crystal, space group, case, theory, remark, result, experimental value
FLiSSr, "P4/nmm, tetragonal", -, DFT-r2SCAN, -, minimum optical phonon frequency ω_min at the Γ point (imaginary modes negative) 106.9 1/cm; ε_∞ (isotropic average) 3.494; static refractive index n(0) averaged over directions 1.869; refractive index difference n_e − n_o -0.080, -
TiW2Mo2C5, P3m1, -, WC, -, average DOS within approximately ±0.2 eV of the Fermi level 0.377 states/eV per atom; spin polarisation near the Fermi level 13.28 %; highest spin moment of any atom 0.387 Bohr magnetons, -
CaBi2S4, R-3m, -, SevenNet-l3i5+D3(BJ) (machine-learned potential), -, bulk modulus 41 GPa, -
CaSr₃Te₄, "Cmmm, orthorhombic", -, DFT-PBEsol, -, formation energy from the elements -1.70 eV per atom, -
AlInN₂, "R3̄m, rhombohedral", "+3.6% biaxial strain in the (0001) plane, other dimensions held", DSH, -, calculated lowest direct bandgap 2.618 eV, "Al0.5In0.5N (alloy, wurtzite, P63mc): optical gap = 2.56 eV (film, sputtered on sapphire, degenerate n-type 10^20-10^21 cm-3, Burstein-Moss shifted)"
N₂SnSr, "I4̄2d, tetragonal", -, SOGGA, doubtful, static k value 16.0, -
AlAsBiGa, "Pmc2₁, orthorhombic", -, TASK, doubtful: the gap is so narrow that the bands may be inverted, directional harmonic mean hole mass ⟨1/m_h*⟩⁻¹ 0.076 m_e, -
HgN₂Sn, "I4̄2d, tetragonal", on the lattice of CdSnN2, PET-OMat-S (machine-learned potential), -, minimum optical phonon frequency ω_min at the Γ point (imaginary modes negative) 57.72 1/cm, -
TaCu2Al, P4/mmm, on the lattice of TaCo2Al, DFT-r2SCAN, doubtful, average DOS within approximately ±0.2 eV of the Fermi level 0.432 states/eV per atom, -
BaGeO₃, "R3̄, rhombohedral", +1% biaxial strain in the (11-20) plane, HISS, -, calculated lowest direct bandgap 6.178 eV, -
As₆In₇P, "R3m, rhombohedral", -2% uniaxial strain along [11-20], SevenNet-0+D3(BJ) (machine-learned potential), -, strain energy E_s 2.036 meV per atom; tension-positive uniaxial stress -1.149 GPa, -
Cd₃HgSTe₃, "P3m1, trigonal", -, DFT-PBEsol, -, stiffness matrix element C44 11.79 GPa; Voigt-Reuss-Hill Poisson ratio ν_VRH 0.361; longitudinal wave velocity of the polycrystalline aggregate 3.160 km s⁻¹; polycrystalline shear wave velocity 1.475 km s⁻¹; Debye temperature from elastic constants 156.1 K, -
SSeTe₂Zn₄, "Amm2, orthorhombic", -, Stillinger-Weber (force field), -, minimum optical phonon frequency ω_min at the Γ point (imaginary modes negative) 70.61 1/cm, -
GaPS₂SeTe, "P1, triclinic", -, PBEsol+D3(BJ), -, directional harmonic mean hole mass ⟨1/m_h*⟩⁻¹ 0.659 m_e, -
As₃Ga₂In₂Sb, "Cmm2, orthorhombic", -, optB88-vdW, -, highest phonon frequency at q = 0 for the cell used in the calculation 217.5 1/cm, -
Cl₄O₂Rb₂Ru, "I4/mmm, tetragonal", -, M06-2X, -, calculated bandgap 6.09 eV, -
Ag₂GeHgSe₃Te, "Cm, monoclinic", at 2 GPa, HSE12, -, volume 26.8 Å³/atom, -
GaN₂Sc, "Cm, monoclinic", "+2% uniaxial strain along [010], other dimensions held", DFT-r2SCAN, without LO-TO splitting, highest-frequency Γ mode without LO–TO splitting 686 1/cm, -
CdSeTeZn, "P3m1, trigonal", "-4.5% biaxial strain in the (0001) plane, other dimensions held", DFT-HSE06, -, calculated lowest direct bandgap 1.056 eV; strain energy E_s 43.15 meV per atom; direction-averaged in-plane stress σ_ip (positive for tension) -5.825 GPa, -
BaCa₃O₄, "Cmmm, orthorhombic", -, DFT-HSE06, -, volume 15.7 Å³/atom, -
RbScO2, I-42d, -, N12, -, electron effective mass 0.48 m_e, -
AlAsIn₄N₂Sb₂, "Cm, monoclinic", -, DFT-r2SCAN, -, calculated bandgap 0.00 eV, -
BaLaPd₂, "P4/mmm, tetragonal", -, GAM, -, minimum optical phonon frequency ω_min at the Γ point (imaginary modes negative) 47.40 1/cm, -
Ag₃Ni₅, "Cmmm, orthorhombic", on the lattice of Pd5Ag3, AM05, -, magnetic moment 0.35 μB per atom, -
Ruddlesden-Popper Ba2ZrO4, I4/mmm, -, DFT-PBEsol, -, minimum optical phonon frequency ω_min at the Γ point (imaginary modes negative) 78.02 1/cm; ε_∞ (isotropic average) 4.563; static refractive index n(0) averaged over directions 2.136; refractive index difference n_e − n_o 0.037, -
Cu₂InO₄Y, "P6̄m2, hexagonal", 2 + 2 superlattice, DFT-PBEsol, -, formation energy from the elements -1.81 eV per atom, -
C₄HfSi₃, "R3m, rhombohedral", -, mBEEF, -, formation energy from the elements -0.20 eV per atom, -
NbVAl, Imma, -, DFT-r2SCAN, -, average DOS within approximately ±0.4 eV of the Fermi level 0.826 states/eV per atom, -
LiO8, Cm, at 1.5 GPa, DFT-r2SCAN, -, minimum optical phonon frequency ω_min at the Γ point (imaginary modes negative) -54.57 1/cm, -
HfO₈TiW₂, "Imm2, orthorhombic", on the lattice of HfZr2TiO8, HSE12, -, magnetic moment 0.17 μB per atom, -
S₂Ta, "P3̄m1, trigonal", on the lattice of TaSe2, rev-vdW-DF2, -, minimum optical phonon frequency ω_min at the Γ point (imaginary modes negative) 181.9 1/cm, -
Cd₃Hg₂S₄Te, "Imm2, orthorhombic", +3% biaxial strain in the (100) plane, PET-MAD-S 1.6 (machine-learned potential), -, strain energy E_s 11.82 meV per atom; direction-averaged in-plane stress σ_ip (positive for tension) 2.266 GPa, -